{"formula": "bare Mo(110) versus bare amorphous HfO2", "case": "initial uptake of MoO2Cl2 after the inhibitor (dimethylamino)trimethylsilane (100 Pa; a layer with a one-molecule gap in each cell wherever it stays, which leaves bare HfO2 with none), precursor partial pressure 10 Pa", "xc": "transition-state theory on rev-vdW-DF2//r2SCAN+rVV10 (no better than guessing on published processes)", "remark": "this method missed its lab check on sticking probabilities; first steps on ideal surfaces, not a film's selectivity; one patch of a glass that a learned potential made; the limits are for a further step that takes 1 s or no time; this approach missed its lab check on selectivity; uptake on Mo(110) may be too high; uptake on bare HfO2 may be too high", "lower limit of log10 of the uptake rate on Mo(110) over that on bare HfO2 (550 °C)": 0.0, "upper limit of log10 of the uptake rate on Mo(110) over that on bare HfO2 (550 °C)": 3.3}